Simulation summary

grain-boundary self-diffusion of Ir along the Σ5 (210)[001] STGB in fcc Ir
functional: PBEsol
remark: the same calculation in r2SCAN missed its lab check
formation energy of the Ir vacancy: 1.46 eV
formation energy of the Ir self-interstitial: 2.02 eV

baddeleyite-type HfO$_{2}$, Lu–Si defect pair (LuHf–SiHf), charge 0, spin 1/2, about C1 symmetry, nucleus: Si with 5 O at 1.67 to 1.84 Å, part of the defect, 2.95 Å from the atom with the most spin
functional: HSE06
remark: a lower, rearranged state exists; the isotropic part lacks core polarization
principal ²⁹Si hyperfine value (smallest in size): 17.8 MHz
principal ²⁹Si hyperfine value (middle in size): 18.7 MHz
principal ²⁹Si hyperfine value (largest in size): 19.2 MHz

β-Si$_{3}$N$_{4}$(0001) functionalized with NH$_{2}$ at 6.0/nm² and NH at 6.0/nm², band of the scissor of NH2 bonded to Si (7 modes per cell) at the reacting site before the step N-H* + HfI4 → N-HfI3* + HI, 1.5 nm² cell
functional: PBEsol
remark: not checked against measurements
infrared intensity (per cell, field normal to the surface): 210 km/mol

I-doped wurtzite CdSe (P6₃mc) with I on 1.39% of the Se sites (2.4×10²⁰ cm⁻³), periodic array of neutral dopants, at the undoped r2SCAN+rVV10 lattice, no spin-orbit coupling
functional: TASK on r2SCAN geometries
remark: the same calculation in HSE06 missed its lab check
rise of the absorption edge (undoped host with as many electrons in rigid bands): 0.776 eV
optical effective mass (undoped host with as many electrons in rigid bands): 0.275 m_e
unscreened plasma energy (undoped host with as many electrons in rigid bands): 1.11 eV

F-covered monoclinic ZrO$_{2}$($\bar{1}$11), 18.0 F atoms/nm², reaction ZrCl3* + F* + SiCl4(g) → ZrCl4* + SiFCl3(g) at a top Zr atom (originally bonded to 6 F; already out on the surface, 6.4 Å from its lattice site), in a rebuilt form of the surface, 1.33 nm² cell
functional: HSE06-D3(BJ)//r2SCAN+rVV10
remark: not checked against measurements; a state may be metastable; the surface has many rebuilt forms, and lower ones may exist; the surface is metastable, as it has a lower form
reaction energy of the ligand's uptake: -0.07 eV

W$_{2}$C (P$\bar{3}$1m), migration of the Pd interstitial
functional: optB86b-vdW on r2SCAN geometries
remark: not checked against measurements
migration barrier (within the (001) plane): 1.69 eV
migration barrier (in all three dimensions): 3.18 eV
solution energy at the highest saddle (against bulk Pd): 5.68 eV

substitutional F on the O site in amorphous In-Zn-O (In:Zn = 1:2), at an O site originally bonded to Zn at 1.93 Å, Zn at 2.07 Å, Zn at 2.07 Å, Zn at 2.15 Å, Zn at 2.16 Å
functional: HSE06
remark: a learned potential made the glass; not checked against measurements; one site in one model
Fermi level, counted upwards from the conduction band minimum, at which the ion takes two electrons and parts into a neutral O vacancy and a distant ion (charge +1): 0.84 eV

(0001)-oriented wurtzite-phase ZnO, surface-hydroxylated to 5.6 bridging OH groups/nm², surface Zn atom (bonded to 4 O; 1.4 Å below the adsorbate-free surface's top heavy atom) beside the adsorbed product of the step OH* + NH3 → NH2* + H2O, coverage 0.92 per nm²
functional: PBEsol ΔSCF on r2SCAN+rVV10 geometries
remark: the slab has an unscreened polarization field; the slab's own field lowers the top's lines by roughly 0.2 eV against the substrate's; its calibration, in a metal, may not carry over; the product may have lower forms
core-level Zn 2p3/2 binding energy (from the vacuum level of the adsorbate-free surface, calibrated to one measured line): 1024.70 eV

a-InGaZnO$_{4}$, reaction Ga-O + NH3 → Ga-NH2 + H-O of one molecule with one Ga-O bond, at one 1.91 Å bond picked for a low transition state, with the attacked Ga bonded to 5 O, and the leaving O to 2 Ga and 1 In at angles of 104° and 105° to the bond
functional: r2SCAN+rVV10
remark: a learned potential made the glass; other bonds change too; rough, as the saddle's unstable mode wasn't resolved
zero-point correction to the transition-state energy (relative to the free gas and the empty glass): 0.10 eV

In-Ga-Zn oxide (amorphous, 10:1:1 metal atomic ratio), In atom (bonded to 6 O; 3.69 Å from the defect) at an O vacancy with one H 3.1 Å away (charge -1; as H on metal; the missing O was bonded to 4 In; the metals nearest to the vacant site are In at 1.7 Å, In at 1.9 Å, In at 2.2 Å, In at 3.1 Å and In at 3.7 Å)
functional: LAK on r2SCAN geometries
remark: such values missed their lab check, which had only other elements; a learned potential made the glass; it may ionize in a larger cell; metals trap two of the electrons, and in HSE06 such forms are almost never as stable as charge +1
quadrupole coupling C_Q of ¹¹⁵In: 76 MHz

aqueous-phase reaction of H2O with SiH$_{2}$(SiH$_{3}$)-SiH$_{3}$ (Si cluster model) that breaks the Si-Si bond, 2 further explicit waters, in pure water, an alternative to the lowest path found, direct path with no adduct
functional: DLPNO-CCSD(T)/CBS//B3LYP-D4 plus ωB97M-V/SMD solvation
remark: this method missed its lab check; rough, as a constrained structure stands in for a saddle
Gibbs energy barrier at 25 °C (largest rise from the reactants or any minimum reached first): 177.6 kJ/mol

zinc-blende ZnS (F$\bar{4}$3m), vacancy–H defect pair (V$_{\mathrm{S}}$–H$_{\mathrm{i}}$), charge -1, C2v symmetry, atom: the defect's H, with 2 Zn as neighbours
functional: r2SCAN
remark: the cell may be too small
on-site force constant (stiffest axis, with all other atoms held): 8.43 eV/Å²
on-site force constant (middle axis, with all other atoms held): 1.62 eV/Å²
on-site force constant (softest axis, with all other atoms held): 1.30 eV/Å²
harmonic zero-point energy with H less that with D: 50 meV

MgO (Fm$\bar{3}$m), Ga–Na defect pair (GaMg–NaMg), charge -1, spin 1/2, about C2v symmetry, nucleus: Mg with 6 O at 2.05 to 2.11 Å, 4.24 Å from the atom with the most spin, mean of 2 alike
functional: HSE06
remark: this charge is never the stable one; the isotropic part lacks core polarization
principal ²⁵Mg hyperfine value (smallest in size): -6.78 MHz
principal ²⁵Mg hyperfine value (middle in size): -6.78 MHz
principal ²⁵Mg hyperfine value (largest in size): -7.73 MHz

diamond cubic Si (Fd-3m), Sb on Si's site next to interstitial Si, net spin 0 μB at charge +3 and 1 μB at charge +2, in a metastable form at charge +2
functional: r2SCAN
remark: the pair isn't bound at some charges
mass-weighted displacement ΔQ between the charge states (+3/+2): 2.75 amu^½ Å
largest displacement of an atom between the charge states (+3/+2): 0.47 Å

non-crystalline In-Zn oxide of metal composition In:Zn = 5:1, O atom (bonded to 2 In and 1 Zn; to 3 In and 1 Zn without the defect; 2.92 Å from the defect) at interstitial H (charge -1; as H on metal; nearest metals Zn at 1.7 Å, In at 2.2 Å, In at 2.4 Å, Zn at 3.1 Å and In at 3.1 Å)
functional: LAK on r2SCAN geometries
remark: such values missed their lab check; a learned potential made the glass; usually not the lowest form at this charge; includes a lasting rearrangement of the glass; the sign means little, as η is near 1
quadrupole coupling C_Q of ¹⁷O: 4.72 MHz

Ga on Hf's site near the interface of amorphous HfO2 on amorphous InGaZn4O7, 0.4 Å into the amorphous HfO2 from interface 2, at a site bonded to 7 O
functional: HISS
remark: one site in one model; involves a charge at which the stack's own anions bond to each other; the same calculation in HSE06 missed its lab check
transition level above valence band of amorphous InGaZn4O7 (+1/-1): 2.05 eV

CH$_{3}$C* → CH$_{3}$* + C* on Al/Co-terminated CoAl(110)
functional: optB88-vdW//rev-vdW-DF2
remark: not checked against measurements
reaction energy (each species adsorbed separately): 0.52 eV

hydroxylated α-Al2O3(0001), with 15.3 bridging OH per nm², band of the O-H stretch of weakly hydrogen-bonded OH bonded to two Al (the lower in wavenumber of 2 such; one mode per cell) at the reacting site before the step O-H* + O-SiMe2(NMe2)* → (O)2SiMe2* + HNMe2 (earlier: SiMe2(NMe2)2 binds at O-H and loses NMe2 as HNMe2), 1.4 nm² cell
functional: r2SCAN+rVV10
mean length of the stretching bonds: 0.957 Å
Cartesian force constant between the bond's two atoms (along the bond): 50.4 eV/Å²
hydrogen-bond length from H to C: 2.36 Å

(101)-oriented alpha-cristobalite SiO$_{2}$ with 4.9 Q3 Si-OH surface sites per nm², band of the C-H stretch of CH2 bonded to C and N (the lower in wavenumber of 2 such; 3 modes per cell) at the reacting site after the step O-H* + Hf(NEt2)4 → O-Hf(NEt2)3* + HNEt2, 1.6 nm² cell
functional: rev-vdW-DF2
remark: such values missed their lab check in r2SCAN+rVV10; the product may have lower forms
harmonic wavenumber (intensity-weighted mean): 2844 cm-1

4H-SiC(11$\bar{2}$0), originally bare, with an adsorbed HF density of 0.9 nm⁻², removal of one surface atom as SiF(g), 1.07 nm² cell
functional: r2SCAN+rVV10
remark: not checked against measurements; an upper bound
removal energy (at the easiest site found, with any ligands taken from the surface): 9.25 eV

In-Ga-Zn oxide (amorphous, 1:1:2 metal atomic ratio), Ga atom (bonded to 4 O; 3.83 Å from the defect) at an O vacancy (charge 0; the missing O was bonded to 1 In and 2 Zn; nearest metals Zn at 1.6 Å, Zn at 1.6 Å, In at 2.1 Å, Zn at 2.8 Å and In at 3.0 Å)
functional: r2SCAN
remark: such values missed their lab check; a learned potential made the glass
quadrupole coupling C_Q of ⁷¹Ga: -18.8 MHz
field-gradient asymmetry η: 0.82

an O vacancy in amorphous In-Ga-Sn-Zn oxide (In:Ga:Sn:Zn = 2:1:1:2), mean over 3 sites with 2 In + 1 Ga + 1 Zn around the O site
functional: HSE06
remark: a learned potential made the glass; not checked against measurements; the RPA puts such levels lower in energy; some of its traps are shallow in r2SCAN, and may ionise in a larger cell
transition level below conduction band (+2/0): -0.40 eV
transition level below conduction band (+2/0, after any downhill hop at each charge): -0.72 eV
transition level below conduction band (+2/0, with both charges kept at one site): -0.37 eV

reaction RuCp2* → Ru(cyclo[CCHCHCHCH])(Cp)* + H* on Ru(10-15) precovered with 11.8 H per nm², 1.69 nm² cell
functional: optB88-vdW//rev-vdW-DF2
remark: the same calculation in rev-vdW-DF2 missed its lab check on clean surfaces' barriers; it binds differently on the clean surface
energy of the transition state less that on the clean surface, both relative to the gas: 1.70 eV

Cd-doped wurtzite ZnO with Cd on 25% of cation sites, (0001) film at +1% biaxial strain, one quasi-random Zn36Cd12O48 cell, uniform polarization reversal through the layered hexagonal structure
functional: HSE06 on r2SCAN+rVV10 geometries
calculated band gap (at the transition state): 2.23 eV